First-principles data

Al$_2$B$_4$NAs$_5$ [Cm]; r2SCAN meta-GGA; mean bond length between the N site and its 2 nearest neighbours 1.581 Å